Computed values

According to band alignment (HSE06, as a correction to r2SCAN), the (001) surface of Zr3SiO8 (space group I-42m) (remark: about 0.4 eV less on a face of like energy) has an E_v(GaAs) − E_v at the HSE06 level of 3.40 eV.